We ran r2SCAN meta-GGA on thorium(IV) oxide(110) in Fm-3m, No. 225 (terminated by half a plane of ThO2 over ThO2) and found that its filled surface-state level above Ev is 0.19 eV, its E_CBM − ESS (lowest unoccupied surface state) is 0.55 eV and its mean in-plane tensile surface stress is 1.8 N/m.
We ran r2SCAN meta-GGA on the (01-12) surface of BaZn(CO3)2 in R-3 (ending in O over C, O, O and BaZn) and found that its filled surface-state level above Ev is 0.70 eV and its mean in-plane tensile surface stress is 0.3 N/m.
When the (110) surface of NaAlO2 in Pna21 (ending in NaO over Na) is calculated with r2SCAN meta-GGA, the filled surface-state level above Ev is 1.48 eV, the E_CBM − ESS (lowest unoccupied surface state) is 0.30 eV and the mean in-plane tensile surface stress is 0.0 N/m.
We ran r2SCAN+U on schafarzikite-type MnSb2O4(110) (terminated by O over Sb and O) and found that its filled surface-state level above Ev is 0.44 eV and its mean in-plane tensile surface stress is 0.3 N/m.
When La2MoO6(116) in I41/acd, No. 142 (terminated by O over 2 O) is calculated with r2SCAN meta-GGA, the filled surface-state level above Ev is 0.13 eV and the mean in-plane tensile surface stress is 1.5 N/m.
We ran r2SCAN+rVV10 on the (011) surface of C12H8Ca2O6 in P21/c (ending in O (out of HO) over H, H (out of HO) and O) and found that its filled surface-state level above Ev is 0.15 eV and its mean in-plane tensile surface stress is -0.1 N/m.
When SrMnSeO6(0001) in P312, No. 149 (terminated by half a plane of Sr over 3 O) is calculated with r2SCAN+U, the filled surface-state level above Ev is 0.21 eV and the mean in-plane tensile surface stress is -1.0 N/m.
When YNbO2(SeO3)2(010) in Cmce, No. 64 (terminated by half a plane of O over O) is calculated with r2SCAN meta-GGA, the filled surface-state level above Ev is 0.88 eV, the E_CBM − ESS (lowest unoccupied surface state) is 0.80 eV and the mean in-plane tensile surface stress is 0.9 N/m.